Q: What does r2SCAN give for AuCaO2 [C2/m, No. 12]?
A: The CBM effective mass is 0.40 m_0.

Task: estimate the HSE06 result for BiZnK2Cs2P [R3m, No. 160].
Answer: mean atomic volume 44.8 Å³/atom

Task: estimate the r2SCAN result for La3SbBiAs [C2/c, No. 15] (P = 1 GPa) (remark: without LO-TO splitting).
Answer: highest Γ-point phonon frequency 152 1/cm

Q: What does PBEsol give for VTaSi2 [P2/m, No. 10]?
A: The B0 is 187 GPa.